First-principles data

formula  symmetry  system  functional  remark  result  experimental value
HfWO4  Cmmm  (010) surface, 6.9 Å film  DFT (PBEsol)  -  nearest-neighbor distance averaged over all atoms 1.971 Å; separation of the film's two opposite outermost atomic planes 6.339 Å; minimum atomic pair distance r<sub>min</sub> 1.907 Å  -
Pd  No. 225  substitutional Ag (Ag<sub>Pd</sub>), 1/27 substitution  DFT (PBE)  doubtful  electronic DOS in a window of about ±0.4 eV centered on the Fermi energy 1.563 states/eV per atom  -
GaBiO<sub>3</sub>  No. 155  -  MACE-MPA-0+D3(BJ) (machine-learned potential)  -  isotropic shear modulus μ (Hill approximation) 40.87 GPa; VRH Young's modulus 112.3 GPa; elastic tensor component C<sub>11</sub> 243.4 GPa; elastic tensor component C<sub>12</sub> 137.8 GPa; elastic tensor component C<sub>13</sub> 112.2 GPa; elastic tensor component C<sub>33</sub> 164.9 GPa  -
HfTiO4  P2/c  (001) surface, 10.1 Å film  HSE06 hybrid DFT  -  VBM depth below vacuum 7.0 eV  -
InSn  Cmme  (010) surface, 6.9 Å film  DFT (PBE)  -  nearest-neighbor distance averaged over all atoms 3.256 Å; separation of the film's two opposite outermost atomic planes 4.775 Å; minimum atomic pair distance r<sub>min</sub> 3.198 Å  -
MoW<sub>6</sub>  No. 148  (11-20) slab, film thickness 17.9 Å  PW91  doubtful: it includes the strain energy of another functional's geometry  γ<sub>surf</sub> 3.7 J/m^2  -
Sn2Pt2Se3S5  -  sheet  HSE06 hybrid DFT  doubtful: it includes the strain energy of another functional's geometry  ΔE<sub>mix</sub> vs. isostructural 2D SnPtS<sub>4</sub> and 2D SnPtSe<sub>4</sub> 18.74 meV atom⁻¹  -
Co<sub>4</sub>Pt<sub>2</sub>PdNiO<sub>8</sub>  No. 12  -  DFT (PBE)  -  density ρ 9.234 g/cm^3; nearest-neighbor distance averaged over all atoms 1.920 Å; lattice parameter a 9.848 Å; unit-cell parameter b 5.681 Å; lattice parameter c 6.757 Å; β (conventional cell) 119.0 degrees  -
SnCdO<sub>3</sub>  No. 12  neutral vacant Sn site (Vac<sub>Sn</sub>), 30 atoms per supercell  DFT (PBE)  -  mean outward relaxation of the nearest neighbours around the defect 0.211 Å; maximum host-atom displacement 0.656 Å  -
Sc4MgZnS8  F-43m  -  RPBE  doubtful: it includes the strain energy of another functional's geometry  formation energy -1.6 eV per atom  -
VTa<sub>4</sub>C<sub>5</sub>  No. 166  -  DFT (PBEsol)  -  electronic DOS in a window of about ±0.4 eV centered on the Fermi energy 0.364 states/eV per atom  -
Cu  Fm-3m  neutral C interstitial, 27-atom cell  DFT-LDA  -  electronic DOS in a window of about ±0.4 eV centered on the Fermi energy 0.311 states/eV per atom  -
Al<sub>2</sub>Ga<sub>2</sub>InSb<sub>5</sub>  No. 8  neutral vacant Sb site (Vac<sub>Sb</sub>) (next to 1 Al and 3 In), 30-atom cell, chemical potentials of the pure elements  r2SCAN meta-GGA  doubtful: it includes the strain energy of another functional's geometry  formation enthalpy 2.5 eV  -
AlIn<sub>2</sub>As<sub>3</sub>  No. 119  neutral native Al interstitial (Al<sub>i</sub>), 30-atom cell, chemical potentials of the pure elements  optB88-vdW  doubtful: it includes the strain energy of another functional's geometry  formation enthalpy 3.3 eV  -
Sn<sub>2</sub>SiGeS<sub>8</sub>  -  sheet  DFT-LDA  -  EA 6.0 eV  -
WMo2Ni2  C2/m  (100) surface, 7.9 Å film  DFT (PBE)  -  nearest-neighbor distance averaged over all atoms 2.559 Å; separation of the film's two opposite outermost atomic planes 6.576 Å; minimum atomic pair distance r<sub>min</sub> 2.547 Å  -
InAlSc<sub>4</sub>N<sub>6</sub>  No. 65  -  DFT-LDA  -  formation energy -1.7 eV per atom  -
Pt<sub>2</sub>Si  No. 139  -  DFT (PBE)  -  lattice parameter a 3.971 Å; lattice parameter c 6.006 Å  a = 3.93, c = 5.92 Å (ZrH2 type)
scheelite-type SrMoO4  I41/a  neutral Sr vacancy, 24-atom cell  r2SCAN meta-GGA  -  mean outward relaxation of the nearest neighbours around the defect 0.112 Å; maximum host-atom displacement 0.403 Å  -
GeSi2  P-3m1  Co substituting for Si (next to 1 Ge and 3 Si), under -1.2% of biaxial strain in the (0001) plane ({111} on the underlying cubic axes), 1 in 36  r²SCAN+rVV10  doubtful  substitutional energy 1.6 eV  -
Al<sub>2</sub>TaZr<sub>3</sub>C<sub>2</sub>  No. 156  B-on-C substitution (B<sub>C</sub>) (next to 6 Zr), 1/8 substitution  DFT (PBEsol)  -  lattice parameter a 3.241 Å; lattice parameter c 14.35 Å; mean distance between the dopant and its 6 nearest neighbours 2.305 Å; ΔV<sub>atom</sub>/V<sub>atom</sub> 0.906 %  -
SnCs<sub>4</sub>Te<sub>3</sub>S  No. 160  -  PET-OMAD-S (machine-learned potential)  -  formation energy -0.9 eV per atom  -
CsKTl2O2  P-1  -  r2SCAN meta-GGA  -  max. Γ phonon freq. (computed cell) 371.1 cm^-1; ΔE<sub>mix</sub> vs. C2/m KTlO and C2/m CsTlO 14.01 meV atom⁻¹  -
AlInNa<sub>2</sub>  No. 119  -  DFT (PBEsol)  -  lattice parameter a 5.033 Å; lattice parameter c 7.061 Å; density ρ 3.487 g/cm^3; nearest-neighbor distance averaged over all atoms 3.074 Å; mean Na–neighbor distance (8 nearest neighbors) 3.074 Å  -